Relaxed structures from a DFT study of interstitial H near the interface of SiO2 on Si(111)

They can include metastable forms and reference structures, such as a clean host or a free molecule. Learned potentials proposed many of the starting structures, and made any amorphous part.

A periodic cell (H7O85Si182, net moment 1 μB), relaxed in HSE06:
274
Lattice="11.5491 0 0 0 13.3358 0 -0.2515 0.7446 30.4363" pbc="T T T"
Si 9.547 3.617 0.565
Si 7.635 0.195 0.68
Si 11.448 0.28 0.708
Si 0.025 6.908 0.734
Si 3.755 6.928 0.735
Si 1.85 10.279 0.737
Si 5.595 10.336 0.686
Si 9.579 10.255 0.681
Si 3.783 0.388 0.812
Si 1.954 3.449 0.761
Si 5.68 3.599 0.837
Si 7.612 6.862 0.853
Si 7.653 2.462 1.407
Si 7.581 9.174 1.361
Si 11.459 2.504 1.455
Si 1.893 5.721 1.481
Si 9.607 5.807 1.477
Si 3.75 9.149 1.522
Si 11.489 9.14 1.498
Si 1.854 12.519 1.459
Si 5.683 12.523 1.508
Si 9.559 12.464 1.499
Si 5.661 5.818 1.587
Si 3.824 2.504 1.768
Si 7.658 2.477 3.792
Si 11.479 2.497 3.827
Si 1.88 5.78 3.845
Si 9.593 5.808 3.833
Si 11.485 9.147 3.847
Si 7.622 9.167 3.761
Si 1.858 12.503 3.825
Si 9.565 12.481 3.847
Si 5.693 5.827 3.915
Si 3.783 9.155 3.866
Si 5.706 12.505 3.858
Si 3.802 2.495 4.054
Si 9.565 1.372 4.618
Si 7.65 4.704 4.599
Si 11.497 4.702 4.644
Si 1.86 8.019 4.614
Si 9.541 8.046 4.595
Si 5.72 8.063 4.634
Si 3.777 11.39 4.626
Si 7.632 11.372 4.61
Si 11.492 11.375 4.623
Si 1.834 1.37 4.665
Si 5.755 1.373 4.678
Si 3.786 4.729 4.73
Si 1.849 1.369 7.017
Si 5.746 1.375 7.02
Si 9.569 1.376 6.975
Si -0.049 4.712 6.989
Si 7.656 4.716 6.957
Si 1.873 8.033 6.968
Si 9.559 8.048 6.966
Si 5.729 8.06 6.987
Si -0.053 11.378 6.975
Si 3.795 11.392 6.979
Si 7.647 11.377 6.97
Si 3.796 4.725 7.055
Si 9.569 3.601 7.747
Si 1.874 10.261 7.736
Si 3.797 0.275 7.783
Si 7.659 0.256 7.783
Si 11.473 0.254 7.789
Si 1.863 3.598 7.785
Si 5.743 3.609 7.768
Si -0.057 6.939 7.756
Si 7.642 6.934 7.77
Si 3.801 6.952 7.785
Si 5.72 10.281 7.763
Si 9.569 10.27 7.759
Si -0.074 0.256 10.143
Si 3.803 0.281 10.146
Si 7.654 0.267 10.135
Si 1.872 3.604 10.128
Si 5.757 3.615 10.113
Si 9.576 3.609 10.092
Si -0.037 6.942 10.114
Si 3.811 6.942 10.132
Si 7.647 6.941 10.135
Si 1.888 10.263 10.081
Si 5.731 10.281 10.114
Si 9.58 10.281 10.12
Si -0.067 2.493 10.883
Si 3.822 2.531 10.882
Si 7.672 2.495 10.907
Si 1.888 5.823 10.91
Si 5.722 5.82 10.931
Si 9.584 5.829 10.88
Si -0.035 9.17 10.881
Si 3.808 9.165 10.892
Si 7.654 9.176 10.898
Si 1.866 12.473 10.877
Si 5.729 12.492 10.922
Si 9.549 12.489 10.957
Si -0.059 2.497 13.224
Si 3.84 2.561 13.225
Si 9.605 5.833 13.225
Si -0.015 9.179 13.231
Si 3.821 9.158 13.237
Si 1.861 12.46 13.221
Si 7.691 2.509 13.261
Si 1.906 5.82 13.27
Si 5.717 5.808 13.297
Si 7.667 9.186 13.252
Si 5.729 12.494 13.281
Si 9.525 12.502 13.327
Si 1.913 1.387 13.831
Si 5.74 1.412 13.983
Si -0.031 4.712 14.021
Si 7.685 4.739 14.025
Si 1.9 8.044 14.021
Si 5.753 8.047 13.998
Si 9.602 8.063 13.97
Si -0.093 11.39 14.047
Si 3.792 11.37 14.025
Si 9.594 1.402 14.111
Si 3.794 4.737 14.2
Si 7.609 11.365 14.17
Si 1.948 1.372 16.113
Si 5.725 1.396 16.308
Si 5.746 8.064 16.326
Si 9.694 8.079 16.285
Si -0.009 4.716 16.367
Si 7.711 4.725 16.364
Si 1.908 8.036 16.366
Si 3.737 11.357 16.37
Si 11.392 11.385 16.404
Si 9.617 1.42 16.498
Si 3.799 4.741 16.65
Si 7.543 11.336 16.587
Si 0.088 13.643 17.039
Si 3.808 13.598 17.017
Si -0.009 6.934 17.143
Si 1.768 10.266 17.072
Si 7.616 13.643 17.133
Si 1.828 3.469 17.153
Si 5.807 3.582 17.18
Si 9.631 3.683 17.255
Si 3.858 7.072 17.305
Si 5.544 10.177 17.298
Si 9.496 10.194 17.269
Si 7.247 6.724 17.514
H 8.371 7.385 18.236
H 3.776 13.658 18.496
O 0.559 0.457 18.619
O 1.511 3.003 18.722
O 1.651 10.267 18.701
O 7.396 0.513 18.753
O 6.063 3.583 18.823
O 6.278 6.194 18.762
O 9.747 3.882 18.896
O 3.978 7.526 18.908
O 5.209 9.873 18.906
O 9.52 9.939 18.911
Si 1.18 1.639 19.534
Si 0.116 6.832 19.491
Si 6.352 4.902 19.729
H 1.147 5.839 19.866
Si 4.473 8.76 19.864
O 10.202 6.272 20.021
O 0.57 8.286 20.107
Si 1.58 9.565 20.142
O 7.93 11.657 20.05
Si 7.995 13.264 20.114
Si 9.456 4.825 20.191
O 2.52 1.115 20.264
O 7.848 4.904 20.349
Si 8.861 10.367 20.328
O 9.516 13.75 20.281
O 3.105 9.248 20.576
O 0.082 1.892 20.686
O 5.17 4.964 20.835
O 7.942 9.218 20.987
O 5.487 8.469 21.117
O 1.046 10.674 21.173
Si 10.586 0.879 21.389
O 9.992 10.712 21.409
O 7.178 13.811 21.36
O 4.749 1.406 21.541
O 10.02 4.193 21.551
Si 3.153 1.488 21.692
O 11.33 12.898 21.941
Si 6.694 9.106 22.013
Si -0.18 11.286 21.998
O 2.706 2.986 22.129
Si 6.011 0.854 22.365
Si 5.09 5.331 22.405
O 9.91 1.764 22.57
O 1.359 6.916 22.602
O 6.32 10.549 22.642
O 6.553 5.944 22.684
Si 10.362 3.306 22.842
O 3.877 6.34 22.797
O 2.627 13.798 22.837
H 0.613 7.386 22.974
O 0.368 3.301 23.166
O 5.559 12.921 23.222
O 5.001 4.027 23.35
O 6.58 1.955 23.385
O 7.122 8.281 23.354
Si 1.919 3.37 23.499
O -0.022 10.811 23.521
Si 2.473 6.339 23.624
Si 6.023 11.539 23.876
Si 7 6.797 23.967
O 2.244 4.816 24.063
O 9.692 3.938 24.152
Si 5.988 3.149 24.269
Si 2.255 0.714 24.4
O 2.33 2.306 24.646
O 8.395 6.237 24.593
O 0.74 13.603 24.674
O 4.794 11.044 24.791
O 7.232 3.954 24.87
Si 0.691 10.579 24.939
O 2.268 10.891 24.931
O 7.297 11.777 24.863
H 9.84 13.135 24.883
O 5.794 6.604 25.048
O 2.346 7.134 25.036
Si 8.639 4.695 25.081
O 0.57 9.02 25.289
O 3.295 13.248 25.336
O 5.114 2.633 25.518
Si 3.521 11.662 25.57
Si 11.095 13.07 25.628
O -0.031 11.544 26.013
Si 1.444 7.937 26.105
Si 7.495 12.002 26.458
O 9.109 4.639 26.627
Si 5.716 6.257 26.631
O 8.9 11.338 26.918
O 7.443 13.567 26.856
Si 5.108 3.212 27.026
O 5.758 4.694 27.013
O 0.31 7.143 26.967
O 10.965 13.953 26.962
O 7.027 6.997 27.17
O 2.446 8.582 27.202
O 3.73 11.445 27.163
O 4.353 6.806 27.262
O 6.327 11.263 27.256
O 3.634 3.3 27.641
O 8.517 2.388 27.799
O 10.952 3.141 27.815
O 10.594 9.386 27.781
O 1.571 1.752 27.94
O 5.951 2.185 27.931
Si 9.439 3.695 27.901
Si 7.323 1.351 28.015
Si 3.746 8.08 28.022
O 4.863 9.234 28.022
Si 4.983 10.839 27.997
Si -0.026 1.644 28.057
O 9.449 7.061 28.112
Si 10.88 7.806 28.081
Si 9.274 10.283 28.084
O 8.037 9.242 28.213
Si 7.949 7.633 28.293
Si 2.679 2.614 28.73
O 9.231 4.411 29.342
O 11.095 1.072 29.503
O -0.007 7.649 29.537
O 3.385 7.676 29.531
O 9.444 11.083 29.472
O 5.047 11.352 29.518
O 7.407 14.032 29.483
O 1.972 3.793 29.607
O 3.498 1.557 29.65
O 7.263 7.252 29.686
H 1.613 10.992 29.682
H 5.266 4.369 29.795

A periodic cell (H7O85Si182, charge -1), relaxed in HSE06:
274
Lattice="11.5491 0 0 0 13.3358 0 -0.2515 0.7446 30.4363" pbc="T T T"
Si 9.565 3.621 0.569
Si 7.645 0.196 0.696
Si 11.451 0.273 0.713
Si 0.035 6.909 0.727
Si 3.768 6.933 0.734
Si 9.581 10.248 0.69
Si 1.858 10.277 0.744
Si 5.598 10.339 0.697
Si 3.791 0.382 0.82
Si 1.963 3.442 0.76
Si 5.69 3.597 0.837
Si 7.622 6.864 0.854
Si 7.667 2.465 1.41
Si 7.584 9.173 1.373
Si 11.469 2.499 1.46
Si 1.904 5.719 1.471
Si 9.619 5.809 1.48
Si 3.757 9.149 1.535
Si 11.497 9.137 1.503
Si 1.86 12.516 1.466
Si 5.692 12.523 1.523
Si 9.566 12.457 1.51
Si 5.672 5.817 1.586
Si 3.834 2.501 1.768
Si 7.671 2.475 3.796
Si 11.491 2.491 3.831
Si 1.892 5.775 3.839
Si 9.605 5.805 3.836
Si 7.63 9.161 3.77
Si 1.867 12.496 3.832
Si 5.704 5.822 3.915
Si 11.495 9.141 3.852
Si 3.794 9.15 3.876
Si 5.717 12.501 3.87
Si 9.576 12.474 3.856
Si 3.814 2.489 4.055
Si 9.577 1.367 4.623
Si -0.039 4.697 4.644
Si 7.663 4.7 4.603
Si 1.869 8.011 4.619
Si 9.552 8.041 4.602
Si 5.73 8.055 4.642
Si 3.788 11.384 4.636
Si 7.642 11.365 4.619
Si 11.502 11.368 4.632
Si 1.847 1.364 4.671
Si 5.768 1.37 4.683
Si 3.797 4.723 4.73
Si 1.863 1.361 7.022
Si 5.76 1.369 7.025
Si 9.584 1.369 6.981
Si -0.034 4.705 6.99
Si 7.671 4.709 6.962
Si 1.885 8.023 6.972
Si 5.741 8.049 6.994
Si 9.572 8.039 6.973
Si -0.042 11.368 6.984
Si 3.809 11.382 6.987
Si 7.661 11.366 6.976
Si 3.809 4.717 7.055
Si 1.886 10.251 7.741
Si -0.061 0.245 7.796
Si 7.673 0.246 7.784
Si 3.812 0.266 7.788
Si 1.876 3.59 7.789
Si 5.757 3.602 7.773
Si 9.585 3.595 7.752
Si -0.045 6.929 7.764
Si 3.813 6.942 7.791
Si 7.655 6.925 7.781
Si 5.735 10.269 7.77
Si 9.58 10.259 7.772
Si 3.82 0.268 10.15
Si 7.673 0.252 10.133
Si 1.888 3.596 10.131
Si 5.773 3.607 10.117
Si 9.595 3.602 10.096
Si -0.023 6.931 10.122
Si 3.822 6.93 10.137
Si 7.662 6.928 10.146
Si 1.903 10.248 10.084
Si 5.748 10.262 10.12
Si 9.594 10.263 10.133
Si -0.056 13.58 10.15
Si -0.049 2.483 10.888
Si 3.838 2.519 10.883
Si 7.69 2.48 10.897
Si 1.9 5.813 10.923
Si 5.733 5.811 10.941
Si 9.6 5.819 10.897
Si -0.017 9.157 10.891
Si 3.822 9.152 10.897
Si 7.668 9.158 10.923
Si 1.884 12.458 10.88
Si 5.748 12.475 10.918
Si 9.566 12.475 10.961
Si -0.038 2.49 13.229
Si 7.713 2.489 13.247
Si 3.856 2.556 13.225
Si 9.622 5.829 13.245
Si 3.814 9.133 13.238
Si 0.018 9.158 13.236
Si 1.883 12.441 13.224
Si 1.919 5.83 13.281
Si 5.734 5.799 13.307
Si 7.675 9.152 13.284
Si 5.749 12.47 13.273
Si 9.547 12.482 13.331
Si 1.934 1.37 13.822
Si 5.76 1.391 13.954
Si -0.01 4.705 14.033
Si 7.701 4.71 14.02
Si 5.736 8.034 14.031
Si 9.644 8.065 13.996
Si 3.818 11.346 14.02
Si -0.071 11.37 14.047
Si 9.616 1.385 14.104
Si 1.916 8.037 14.091
Si 3.805 4.732 14.199
Si 7.63 11.342 14.172
Si 1.982 1.342 16.103
Si 5.782 1.349 16.271
Si 9.765 8.028 16.325
Si 0.016 4.73 16.384
Si 7.706 4.721 16.358
Si 2.213 7.902 16.419
Si 5.843 8.024 16.364
Si -0.09 11.34 16.405
Si 3.764 11.321 16.364
Si 9.659 1.404 16.489
Si 3.827 4.669 16.636
Si 7.585 11.295 16.588
Si 7.829 6.986 17.035
Si 1.824 10.14 17.016
Si 0.127 13.601 17.02
Si 3.852 13.569 16.993
Si 1.841 3.443 17.125
Si 0.158 6.969 17.115
Si 7.665 13.603 17.097
Si 5.825 3.515 17.162
Si 9.632 3.686 17.226
Si 5.572 10.15 17.309
Si 9.558 10.175 17.266
Si 4.443 6.732 17.714
H 7.939 7.12 18.506
H 3.823 13.652 18.473
O 5.684 6.009 18.638
O 1.683 10.211 18.649
O 0.579 13.77 18.609
O 7.411 0.505 18.712
O 1.53 2.987 18.701
O 6.04 3.465 18.819
O 9.671 3.9 18.875
O 5.225 9.91 18.932
O 9.539 9.97 18.926
O 3.905 7.619 19.024
Si 1.187 1.63 19.508
Si 0.129 6.837 19.47
Si 6.169 4.865 19.643
H 1.111 5.829 19.93
Si 4.451 8.852 19.924
O 10.181 6.301 19.964
Si 9.319 4.917 20.095
O 7.708 5.134 20.1
O 0.587 8.286 20.122
Si 1.575 9.585 20.115
O 7.908 11.671 20.058
Si 7.987 13.278 20.085
O 2.518 1.114 20.265
Si 8.853 10.388 20.328
O 9.511 13.756 20.266
O 0.076 1.906 20.646
O 3.097 9.377 20.641
O 5.141 4.806 20.904
O 7.938 9.24 20.996
O 0.984 10.737 21.072
O 5.467 8.537 21.173
O 7.166 0.525 21.316
Si 10.578 0.909 21.362
O 9.949 10.755 21.442
O 9.718 4.25 21.513
O 4.737 1.444 21.552
Si 3.141 1.514 21.686
Si 6.704 9.133 22.036
Si 11.353 11.322 21.967
O 11.31 12.935 21.95
O 2.69 3.013 22.113
Si 6.017 0.893 22.341
Si 5.085 5.287 22.434
O 9.912 1.817 22.531
O 1.406 7.017 22.607
Si 10.277 3.391 22.747
O 6.552 5.913 22.685
O 6.348 10.566 22.7
O 3.894 6.331 22.807
O 2.61 13.834 22.839
O 0.307 3.514 22.936
H 0.678 7.52 22.969
O 5.581 12.959 23.204
O 6.597 1.986 23.367
Si 1.822 3.438 23.418
O 7.138 8.27 23.352
O 4.98 4.037 23.451
O 0.03 10.816 23.476
Si 2.485 6.373 23.621
Si 6.029 11.59 23.892
O 2.193 4.854 24.035
Si 6.999 6.787 23.955
O 9.691 3.941 24.14
Si 5.998 3.135 24.304
Si 2.176 0.761 24.38
O 2.127 2.36 24.591
O 8.387 6.226 24.597
O 0.68 13.584 24.645
O 4.783 11.146 24.813
O 7.242 3.931 24.923
Si 0.697 10.596 24.914
O 7.298 11.826 24.886
H 9.78 13.145 24.9
O 5.795 6.617 25.045
O 2.266 10.942 24.967
Si 8.647 4.689 25.085
O 2.377 7.143 25.053
O 0.595 9.032 25.26
O 3.227 13.333 25.347
O 5.137 2.571 25.546
Si 3.502 11.753 25.585
Si 11.049 13.06 25.618
O -0.08 11.529 25.979
Si 1.455 7.954 26.096
Si 7.493 12.041 26.478
O 9.144 4.64 26.626
Si 5.705 6.261 26.621
O 8.895 11.37 26.938
O 7.443 13.606 26.871
Si 5.099 3.199 27.034
O 5.707 4.696 26.994
O 0.311 7.165 26.952
O 10.957 13.935 26.963
O 7.03 6.962 27.179
O 2.436 8.606 27.209
O 3.73 11.536 27.179
O 4.359 6.841 27.26
O 6.326 11.306 27.281
O 3.617 3.267 27.631
O 8.523 2.41 27.828
O 10.967 3.125 27.818
O 10.59 9.4 27.774
Si 9.463 3.703 27.907
Si 7.327 1.377 28.041
O 1.568 1.713 27.955
O 5.958 2.217 27.976
Si 3.747 8.113 28.016
O 4.846 9.284 27.995
Si 4.971 10.888 28.002
Si -0.031 1.621 28.061
O 9.456 7.071 28.105
Si 10.884 7.82 28.071
Si 9.265 10.289 28.079
O 8.03 9.241 28.171
Si 7.952 7.633 28.281
Si 2.675 2.587 28.734
O 9.268 4.43 29.344
O 11.082 1.054 29.507
O -0.002 7.661 29.528
O 3.405 7.708 29.529
O 9.429 11.065 29.48
O 5.035 11.367 29.534
O 7.416 14.036 29.498
O 1.974 3.771 29.607
O 3.506 1.54 29.654
O 7.276 7.272 29.683
H 1.624 10.988 29.688
H 5.277 4.367 29.795

A periodic cell (H7O85Si182, charge -1), relaxed in HSE06:
274
Lattice="11.5491 0 0 0 13.3358 0 -0.2515 0.7446 30.4363" pbc="T T T"
Si 9.547 3.622 0.566
Si 7.627 0.201 0.677
Si 11.445 0.285 0.707
Si 0.025 6.912 0.732
Si 3.755 6.933 0.731
Si 1.849 10.285 0.738
Si 5.593 10.342 0.687
Si 9.578 10.26 0.681
Si 3.782 0.395 0.812
Si 1.955 3.455 0.761
Si 5.679 3.604 0.837
Si 7.613 6.866 0.855
Si 7.653 2.467 1.409
Si 7.58 9.179 1.363
Si 11.459 2.51 1.457
Si 1.894 5.727 1.483
Si 9.608 5.811 1.481
Si 11.489 9.145 1.5
Si 3.749 9.153 1.524
Si 1.852 12.526 1.459
Si 5.68 12.528 1.513
Si 9.554 12.47 1.497
Si 5.66 5.824 1.588
Si 3.824 2.51 1.77
Si 7.658 2.482 3.795
Si 11.48 2.503 3.83
Si 1.881 5.786 3.848
Si 9.594 5.814 3.837
Si 7.622 9.173 3.764
Si 11.486 9.152 3.849
Si 1.857 12.509 3.826
Si 9.564 12.487 3.847
Si 5.693 5.833 3.917
Si 3.783 9.16 3.868
Si 5.705 12.511 3.864
Si 3.802 2.501 4.057
Si 9.565 1.377 4.622
Si 7.651 4.709 4.603
Si 11.498 4.708 4.649
Si 1.86 8.024 4.62
Si 5.72 8.069 4.639
Si 9.542 8.052 4.6
Si 3.776 11.395 4.631
Si 7.632 11.378 4.615
Si 11.491 11.381 4.625
Si 1.834 1.375 4.67
Si 5.755 1.379 4.683
Si 3.786 4.735 4.736
Si 1.85 1.375 7.022
Si 5.747 1.382 7.026
Si 9.57 1.382 6.98
Si -0.047 4.718 6.996
Si 7.657 4.722 6.962
Si 1.874 8.039 6.974
Si 5.73 8.066 6.993
Si 9.56 8.054 6.971
Si -0.052 11.384 6.979
Si 3.795 11.397 6.984
Si 7.649 11.383 6.976
Si 3.798 4.731 7.061
Si 1.874 10.267 7.745
Si 3.798 0.281 7.788
Si 7.66 0.263 7.791
Si 11.475 0.26 7.795
Si 1.864 3.605 7.793
Si 5.745 3.615 7.777
Si 9.57 3.607 7.755
Si -0.056 6.945 7.765
Si 7.643 6.94 7.778
Si 3.803 6.958 7.794
Si 5.72 10.287 7.769
Si 9.571 10.276 7.767
Si 7.657 0.274 10.144
Si 1.874 3.612 10.136
Si 5.76 3.623 10.122
Si 9.577 3.619 10.101
Si -0.036 6.949 10.124
Si 3.814 6.948 10.142
Si 7.651 6.947 10.143
Si 1.888 10.265 10.092
Si 5.732 10.286 10.12
Si 9.584 10.284 10.128
Si -0.072 0.262 10.15
Si 3.804 0.286 10.152
Si -0.066 2.5 10.891
Si 3.825 2.536 10.89
Si 7.674 2.502 10.918
Si 1.889 5.831 10.921
Si 5.726 5.828 10.945
Si 9.586 5.836 10.895
Si -0.034 9.175 10.899
Si 3.81 9.17 10.905
Si 7.656 9.182 10.907
Si 1.868 12.477 10.884
Si 5.731 12.498 10.927
Si 9.551 12.494 10.965
Si -0.057 2.51 13.232
Si 3.845 2.571 13.234
Si 9.608 5.865 13.24
Si -0.02 9.179 13.249
Si 1.863 12.467 13.228
Si 7.695 2.526 13.275
Si 1.907 5.83 13.282
Si 5.73 5.82 13.313
Si 3.831 9.158 13.252
Si 7.688 9.182 13.259
Si 5.735 12.5 13.286
Si 9.53 12.504 13.334
Si 1.915 1.395 13.832
Si 5.745 1.418 13.988
Si -0.035 4.726 14.031
Si 7.699 4.755 14.05
Si 1.905 8.056 14.037
Si 5.77 8.059 14.021
Si 9.615 8.082 14.035
Si 3.797 11.375 14.026
Si 9.597 1.406 14.112
Si -0.085 11.393 14.056
Si 3.799 4.747 14.204
Si 7.613 11.364 14.172
Si 1.939 1.373 16.115
Si 5.727 1.399 16.314
Si -0.015 4.746 16.38
Si 7.707 4.752 16.393
Si 9.42 7.933 16.354
Si 1.891 8.021 16.384
Si 5.776 8.043 16.352
Si 3.738 11.355 16.371
Si 11.377 11.363 16.413
Si 9.619 1.421 16.497
Si 7.558 11.327 16.588
Si 3.806 4.738 16.651
Si 0.08 13.625 17.032
Si 3.806 13.598 17.006
Si 1.822 3.48 17.141
Si -0.094 6.991 17.102
Si 1.768 10.259 17.064
Si 7.619 13.635 17.123
Si 5.816 3.583 17.18
Si 9.625 3.688 17.243
Si 9.493 10.119 17.236
Si 3.869 7.07 17.303
Si 5.55 10.169 17.282
Si 7.417 6.82 17.508
H 3.774 13.659 18.485
O 0.549 0.459 18.617
O 6.226 6.16 18.617
H 8.233 7.352 18.636
O 7.411 0.513 18.747
O 1.515 3.005 18.715
O 1.668 10.277 18.698
O 6.049 3.565 18.83
O 9.743 3.877 18.891
O 3.965 7.534 18.909
O 5.215 9.88 18.9
O 9.526 9.943 18.901
Si 0.128 6.833 19.437
Si 1.178 1.643 19.52
Si 6.335 4.946 19.653
H 1.187 5.852 19.774
Si 4.481 8.763 19.852
O 10.251 6.25 20.045
O 0.594 8.276 20.091
Si 1.596 9.558 20.13
O 7.939 11.662 20.056
Si 8.001 13.267 20.109
Si 9.437 4.839 20.167
O 2.517 1.114 20.256
O 7.831 4.972 20.29
Si 8.871 10.367 20.311
O 9.517 13.763 20.3
O 3.121 9.259 20.58
O 0.092 1.899 20.686
O 5.173 5.021 20.794
O 7.954 9.231 20.996
O 5.496 8.47 21.11
O 1.058 10.659 21.174
Si 10.604 0.881 21.391
O 10.001 10.716 21.398
O 7.175 13.809 21.355
O 4.743 1.404 21.543
O 9.924 4.172 21.548
Si 3.147 1.488 21.681
O 11.352 12.894 21.927
Si 6.698 9.109 22.004
Si -0.169 11.282 21.982
O 2.704 2.985 22.124
Si 6.01 0.855 22.358
Si 5.108 5.352 22.364
O 9.959 1.756 22.599
O 1.387 6.891 22.577
O 6.308 10.547 22.645
O 6.573 5.946 22.677
Si 10.352 3.321 22.829
O 3.904 6.36 22.799
O 2.62 13.8 22.831
H 0.596 7.306 22.918
O 0.365 3.412 23.119
O 5.56 12.928 23.225
O 5.016 4.034 23.296
O 6.58 1.954 23.384
O 7.127 8.289 23.354
Si 1.91 3.393 23.481
O -0.023 10.818 23.515
Si 2.497 6.341 23.615
Si 6.017 11.541 23.872
Si 7.008 6.802 23.958
O 2.293 4.818 24.071
Si 5.981 3.164 24.241
O 9.69 3.924 24.164
Si 2.231 0.721 24.386
O 2.271 2.313 24.631
O 8.399 6.237 24.594
O 0.72 13.594 24.659
O 4.787 11.062 24.798
O 7.222 3.96 24.866
Si 0.684 10.584 24.931
O 2.262 10.897 24.941
O 7.293 11.772 24.863
H 9.819 13.136 24.893
O 5.802 6.611 25.043
O 2.346 7.143 25.024
Si 8.634 4.692 25.076
O 0.563 9.026 25.289
O 3.272 13.264 25.334
O 5.084 2.668 25.487
Si 3.511 11.681 25.569
Si 11.082 13.068 25.624
O -0.043 11.542 26.01
Si 1.443 7.941 26.094
Si 7.493 12.002 26.455
O 9.095 4.636 26.628
Si 5.717 6.265 26.623
O 8.896 11.336 26.917
O 7.45 13.567 26.852
Si 5.098 3.222 27.002
O 5.752 4.702 27.011
O 0.311 7.146 26.962
O 10.968 13.953 26.959
O 7.027 7 27.173
O 2.441 8.586 27.196
O 3.727 11.468 27.165
O 4.355 6.818 27.254
O 6.325 11.271 27.263
O 3.63 3.304 27.634
O 8.514 2.388 27.814
O 10.948 3.143 27.81
O 10.594 9.389 27.783
O 1.569 1.756 27.945
O 5.944 2.184 27.891
Si 9.434 3.697 27.901
Si 7.315 1.354 28.007
Si 3.743 8.088 28.016
O 4.853 9.248 28.018
Si 4.976 10.853 27.997
Si -0.029 1.647 28.054
O 9.451 7.064 28.109
Si 10.883 7.808 28.077
Si 9.274 10.285 28.085
O 8.038 9.243 28.217
Si 7.951 7.634 28.294
Si 2.679 2.621 28.729
O 9.234 4.417 29.342
O 11.089 1.076 29.501
O -0.005 7.649 29.535
O 3.386 7.681 29.525
O 9.443 11.088 29.471
O 5.04 11.361 29.52
O 7.378 14.04 29.479
O 3.501 1.565 29.649
O 1.975 3.8 29.606
O 7.268 7.252 29.687
H 1.612 10.997 29.683
H 5.267 4.371 29.795
